Compound; Case; Functional; Remark; Result
periclase (MgO); (v_{O} + Ti_{Mg}) complex, charge 0, spin 1, about C4v symmetry, nucleus: O with 6 Mg at 2.10 to 2.11 Å, 4.59 Å from the atom with the most spin, mean of 4 alike; PBEsol on HSE06 geometries; -; "isotropic ¹⁷O hyperfine coupling a 1.99 MHz; axial ¹⁷O hyperfine coupling b (A∥ = a + 2b) 0.12 MHz; quadrupole coupling eQVzz/h of ¹⁷O -0.17 MHz; net spin on the atom (in its Voronoi cell) -0.002 electrons"
IrCp(CO)2 adsorbed on Ir(111) precovered with 7.4 O per nm²; slab area 1.61 × 10⁻¹⁴ cm² per cell; RPBE//rev-vdW-DF2; the same calculation in rev-vdW-DF2 missed its lab check on clean surfaces; adsorption energy (negative if bound) -0.26 eV
Ge–O rupture in Ge(GeH3)2(OH)–OGeH3 by HF2⁻ in aqueous medium (cluster model, native GeOx); 3 extra explicit H2O, [etchant] = 1 M, associative pathway; ωB97M-V/C-PCM//B3LYP-D4; this method missed its lab check; "Gibbs energy of the reactant complex relative to the separated reactants (25 °C) 24.2 kJ/mol; Gibbs energy of the first transition state relative to the separated reactants (Ge-F forms and H transfer, 25 °C) 52.9 kJ/mol; Gibbs energy of the intermediate relative to the separated reactants (adduct, 25 °C) 39.6 kJ/mol; Gibbs energy of the product complex relative to the separated reactants (25 °C) 34.4 kJ/mol"
unsupported (011) nanosheet comprising 8 cationic layers of orthorhombic Pca21-ZrO2; P ∥ c, 3 × (O → 2 F) per face, 38 Å² cell; r2SCAN+rVV10; not checked against measurements; "polar displacement in the film's middle as a share of the bulk's (along the bulk's direction) 59 %; polar displacement of the cations relative to the anions in the film's middle (toward the positive face) 0.089 Å"